| Compound | Space group | Case | Theory | Remark | Result |
|---|---|---|---|---|---|
| RuO4 on the fully Si–H terminated Si(111) surface | - | intact molecule, surface coverage 0.87 nm^-2 | r2SCAN+rVV10 | not checked against measurements; at best metastable, as a reacted form is lower in r2SCAN+rVV10; a bond of the surface opens | adsorption energy (negative if bound) -2.60 eV |
| cubic Li2RhAl | #216 | - | r2SCAN | not checked against measurements | share of the Fermi surface area (open sheets) 54 %; share of the Fermi surface area (closed hole pockets) 37 %; share of the Fermi surface area (closed electron pockets) 10 % |
| Fe_Pt in free-standing monolayer 1T-PtSe2 | - | - | dielectric-dependent range-separated hybrid r2SCAN | - | most stable charge with Fermi level in mid gap 0.00 e; highest stable charge 1 e; lowest stable charge -1 e |
| a-SiO2 with OH coverage of 4.1 nm⁻² | - | Cl atom (in AlCl; bonded to Al) of the adsorbed product of the step O-H* + O-AlMeCl* → (O)2AlCl* + CH4 (earlier: AlMe2Cl monomer binds at O-H and loses Me as CH4), coverage = 0.69/nm2 | r2SCAN on r2SCAN+rVV10 geometries | one small patch, and a learned potential made the glass; the surface is metastable, as it has a lower form; the product may have lower forms | Bader charge of Cl (ground state) -0.80 e; Bader charge of Cl (with the core hole, counting its charge) 0.05 e; adsorbate's gain of Bader electrons with the core hole (which overstates the charge transfer) 0.14 |
| zinc-blende BP | F-43m | Hf on B's site, charge +1, Hf relaxed off the site, no free-carrier scattering, 1e20 defects/cm³ | PBEsol (partly with r2SCAN force constants) + T-matrix and Boltzmann transport | the same calculation in r2SCAN missed its lab check on dopants that give free carriers; from a small supercell, whose images affect the defect strongly | mean phonon-defect scattering rate from the mass change alone (1.5 THz) 1.6 ns⁻¹; mean phonon-defect scattering rate from the mass change alone (2 THz) 7.2 ns⁻¹; mean phonon-defect scattering rate from the mass change alone (3 THz) 180 ns⁻¹; mean phonon-defect scattering rate from the mass change alone (4 THz) 520 ns⁻¹; mean phonon-defect scattering rate from the mass change alone (6 THz) 68 ns⁻¹; mean phonon-defect scattering rate from the mass change alone (8 THz) 66 ns⁻¹ |
| amorphous In-Ga-Zn oxide (In:Ga:Zn = 2:1:1) | - | H atom (of a hydroxyl; nearest O at 1.007 and 1.68 Å; its O has Ga at 1.87 Å (which has 4 O), In at 2.15 Å (4 O)) at an O vacancy holding two H (charge +2; as one H on metal and a hydroxyl; the missing O was bonded to 1 In, 1 Ga and 2 Zn; nearest metals In at 1.8 Å, Zn at 2.0 Å, Zn at 2.2 Å, Ga at 2.4 Å and Zn at 3.6 Å) | HSE06 on r2SCAN geometries | such values missed their lab check, which had only other elements; a learned potential made the glass | quadrupole coupling C_Q of ²H 0.177 MHz; field-gradient asymmetry η 0.13 |
| ZrO2(-111) (monoclinic, hydroxylated, bridging OH at 4.5 nm⁻²) | - | O atom (in C4H10O3P; bonded to H and P, and to Zr of the surface; donating an H bond to O) of reacted BuPO3H2 (split into C4H10O3P (on Zr) and H (on O)), coverage = 0.75/nm2 | r2SCAN ΔSCF on r2SCAN+rVV10 geometries | its lab check passed, but had no case like this; other products may be lower | core-level O 1s binding energy (from the vacuum level of the adsorbate-free surface, calibrated to one measured line) 537.58 eV; core-level O 1s binding-energy shift (relative to the substrate's own line) 2.92 eV; initial-state part of the O 1s shift (relative to the substrate's own line) 1.54 eV; final-state (screening) part of the O 1s shift (relative to the substrate's own line) 1.38 eV |
| product-side complex on the gas-phase silylation pathway from Rh(CH2CHCH2)3 + Si2H6 to Rh(CH2CHCH2)2(SiH3) + SiH3CH2CHCH2 | - | singlet state | ωB97X-D3(BJ) | - | Si-C distance (bond that the reaction forms) 1.88 Å; Si-C Mayer bond order (bond that the reaction forms) 1.04 |
| clean Ru(0001) versus OH/NH-terminated β-Si3N4(0001) (6.0 and 6.0 nm⁻², respectively) | - | initial uptake of tricarbonyl(2,3-dimethylbutadiene)ruthenium with no inhibitor, at 10 Pa precursor | transition-state theory on optB88-vdW//r2SCAN+rVV10 (no better than guessing on published processes) | r2SCAN+rVV10 missed its lab check on sticking probabilities; first steps on ideal surfaces, not a film's selectivity; the limits are for a further step that takes 1 s or no time; the slab has a lower form; this approach missed its lab check on selectivity; uptake on Ru(0001) may be too high | lower limit of log10 of the uptake rate on Ru(0001) over that on hydroxylated Si3N4 (150 °C) 11.6; lower limit of log10 of the uptake rate on Ru(0001) over that on hydroxylated Si3N4 (250 °C) 10.5; lower limit of log10 of the uptake rate on Ru(0001) over that on hydroxylated Si3N4 (350 °C) 9.7; upper limit of log10 of the uptake rate on Ru(0001) over that on hydroxylated Si3N4 (150 °C) 13.3; upper limit of log10 of the uptake rate on Ru(0001) over that on hydroxylated Si3N4 (250 °C) 12.4; upper limit of log10 of the uptake rate on Ru(0001) over that on hydroxylated Si3N4 (350 °C) 11.2 |
| [Au(C3H4N2)(OH)(H2O)2]²⁺ in aqueous solution | - | square planar, singlet, ligand bound by 1 ring N, protonated at ring N; ligand, in any protonation state: imidazole | B3LYP-D4/C-PCM with no outer waters | - | highest harmonic wavenumber 3740 cm-1 |
| isolated neutral Al–Te atom pair | - | lowest-lying state found, classical elastic scattering, repulsive part of the interaction, Te initially at rest, vs. Al lab kinetic energy | scalar-relativistic r2SCAN | not checked against measurements | nuclear stopping cross section (at 121 eV) 140 eV Å²; nuclear stopping cross section (at 363 eV) 248 eV Å²; nuclear stopping cross section (at 1211 eV) 424 eV Å²; nuclear stopping cross section (at 3634 eV) 599 eV Å² |
| 4H-SiC | #186 | carbon vacancies, polytype 4H, site C_h, q = +2, N_def = 1E20 cm^-3, carrier scattering excluded | HSE06 (partly with r2SCAN force constants) + T-matrix and Boltzmann transport | the same calculation in r2SCAN missed its lab check on dopants that give free carriers; the defect's scattering is probably a little low; from a small supercell, whose images affect the defect strongly; a lower structure may have been missed; this charge state may not be the stable one | lattice thermal conductivity at 300 K (perpendicular to c) 199 W/(m K); lattice thermal conductivity at 300 K (along c) 173 W/(m K) |
| Pca21-phase HfO2 doped with 6.25% La and 3.12% Ce (cation-site basis) and containing 1.56% compensating O vacancies (O-site basis) | - | zero pressure, single Hf29La2CeO63 SQS realization, uniform (no nucleation or domain walls) switching via Pbcm with through-plane O displacement past the cations | HSE06 on r2SCAN+rVV10 geometries | - | theoretical band gap (at the transition state) 3.59 eV |
| HfO2 | - | recoiling O atom, monoclinic baddeleyite structure, axes a < b < c, β = 99°, bonded to 3 Hf, 192-atom cell at 0 K, kicked about 3° off the line of one of its bonds, away from that neighbour, 33° from pointing at a bonded neighbour, 112° from the c axis, on a line that passes 1.0 Å from the O atom 2.3 Å ahead, one trajectory after a recoil of 29.7 eV | r2SCAN molecular dynamics | - | distance of the struck atom from its site (at 2.97 fs) 0.55 Å; distance of the struck atom from its site (at 4.18 fs) 0.75 Å; distance of the struck atom from its site (at 5.45 fs) 0.94 Å; distance of the struck atom from its site (at 8.44 fs) 1.24 Å; distance of the struck atom from its site (at 12.98 fs) 1.60 Å; distance of the struck atom from its site (at 19.21 fs) 2.05 Å |
| a bilayer of WSSe (Se-W-S from the bottom) on WSSe (S-W-Se from the bottom) sliding from AbA BcB to AbA CaC stacking | - | sites lettered from the bottom, anions in capitals | optB86b-vdW | not checked against measurements; sensitive to the choice of valence shells | energy of a shear domain wall (Frenkel-Kontorova model) 0.913 eV/nm; energy of a tensile domain wall (Frenkel-Kontorova model) 1.437 eV/nm; width of a tensile domain wall (Frenkel-Kontorova model) 6.99 nm |
| a-In–Ga–Zn–O with cation ratio In:Ga:Zn = 1:2:1 | - | O atom (neighbours Ga at 1.86 Å (which has 4 O), Zn at 1.97 Å (4 O), Ga at 2.14 Å (5 O), In at 2.37 Å (6 O)), defect-free quenched configuration #3, spectral broadening 1 eV, measured ZnO peak used as the energy calibration standard | LAK with a full core hole on r2SCAN geometries | such values missed their lab check; a learned potential made the glass | onset of the O K-edge absorption (where the cross-section reaches 0.25 Mb) 531.98 eV; centroid of the O K-edge absorption (over 528 to 548 eV) 538.58 eV; peak energy of the O K-edge absorption (1st of 3 peaks) 535.6 eV; peak energy of the O K-edge absorption (2nd of 3 peaks) 540.2 eV; peak energy of the O K-edge absorption (3rd of 3 peaks) 545.8 eV |